Calculated properties

AlPd3La4 (Pmm2, No. 25) by r2SCAN -> La-5d N(E_F) per eV per La atom 0.98, La-4f N(E_F) per eV per La atom 0.10, Pd-4d N(E_F) per eV per Pd atom 0.10, Al-3p N(E_F) per eV per Al atom 0.56